Calculated properties

* Si(100)-(2×1), with one OH and one H on each dimer, and every OH on the same side of the row, etch step (*Si)2(*SiH)Si(OH) + HBr(g) → (*Si)2SiBr(OH) + *SiH2 (HBr breaking the Si-Si dimer bond), 1.18 nm² cell: r2SCAN+rVV10 (remark: not checked against measurements) adsorption energy before reaction (negative if bound) -0.51 eV, reaction energy (from the separated reactants to the product) -1.04 eV
* OH-terminated α-cristobalite SiO2(101), 4.9 single SiOH/nm², reaction O-TaCl4* + BH3 → O-TaHCl3* + BH2Cl (ligand swap with a co-reactant; following O-H* + TaCl5 → O-TaCl4* + HCl; the grafted Ta is bonded to one O and one OH of the surface), surface cell area 1.63 nm²: rev-vdW-DF2//r2SCAN+rVV10 (remark: not checked against measurements) adsorption energy before reaction (negative if bound) -0.84 eV, reaction energy (from the separated reactants to the separated products) 0.48 eV, reaction energy (from the separated reactants to the separated products, at the best site found) 0.29 eV, reaction energy (from the separated reactants to the adsorbed products, before desorption) -0.12 eV, desorption energy of the gaseous product 0.60 eV